Computed values

Ba2PdPtTe2 (Pc); SevenNet-l3i5 (machine-learned potential); volume per atom: 30 Å³ per atom